DFT results

Calculations on YNb₂Al₄ [I4/mmm] with DFT-r2SCAN yield a magnetic moment of 0.0 μB/atom.
With DFT-HSE06, we obtain for titanium(III) oxide [Immm] a magnetic moment of 0.0 μB/atom.